DFT results

At the RPBE molecular dynamics level, one impact of a neutral 5 eV Ar atom on (0001) surface of graphite (60° off normal, 0 K slab, initial line of flight 1.79 and 1.37 Å from two outermost-layer C atoms) (remark: not checked against measurements; the slab relaxed to another structure in this functional; one trajectory, not a mean) shows a max. Ar depth relative to the highest host atom (positive below, negative above) of -2.29 Å and a greatest recoil energy of any of the slab's atoms of 0.15 eV.
According to r2SCAN molecular dynamics, one impact of a neutral 25 eV Ar atom on chlorinated monoclinic HfO2(-111), with 2.3 terminal Cl and 6.9 bridging Cl per nm² (incident along the normal, aimed at a point 0.1 Å from the highest Hf atom, on a line that passes 0.10 Å from Hf at the top and 1.27 Å from O 1.5 Å below the top, slab at 0 K) (remark: one trajectory, not a mean) has a max. Ar depth relative to the highest host atom (positive below, negative above) of -1.54 Å, a minimum projectile–Cl distance along the trajectory of 2.21 Å, a minimum projectile–Hf distance along the trajectory of 1.64 Å, a minimum projectile–O distance along the trajectory of 2.48 Å, a maximum O recoil energy in the slab of 0.94 eV and a maximum Hf recoil energy in the slab of 7.78 eV.
At the r2SCAN molecular dynamics level, one impact of a neutral 35 eV Ar atom on (2×1)-reconstructed silicon (100) surface with one bromine atom bonded to each dimer atom (incident along the normal, aimed at a point 0.1 Å from the highest Si atom, on a line that passes 0.77 Å from Br 2.1 Å above the top and 0.10 Å from Si at the top, slab at 0 K) (remark: one trajectory, not a mean) shows a max. Ar depth relative to the highest host atom (positive below, negative above) of -2.85 Å, a minimum projectile–Br distance along the trajectory of 1.55 Å, a minimum projectile–Si distance along the trajectory of 3.02 Å, a maximum Si recoil energy in the slab of 1.45 eV and a maximum Br recoil energy in the slab of 17.97 eV.
At the r2SCAN molecular dynamics level, one impact of a neutral 25 eV Ar atom on pristine Cu(111) (incident along the normal, on a line that passes 0.71 Å from Cu at the top and 1.90 Å from Cu at the top, slab at 0 K) (remark: one trajectory, not a mean) shows a max. Ar depth relative to the highest host atom (positive below, negative above) of -0.90 Å, a minimum projectile–Cu distance along the trajectory of 1.45 Å and a maximum Cu recoil energy in the slab of 12.65 eV.